Computed values

stibnite antimony sulfide in Pnma, Si_i defect by r2SCAN+rVV10 => distance from the Si atom to its nearest neighbour, S (charge +4) 2.09 Å, distance from the Si atom to its nearest neighbour, S (charge +2) 2.11 Å, distance from the Si atom to its nearest neighbour, S (charge 0) 2.12 Å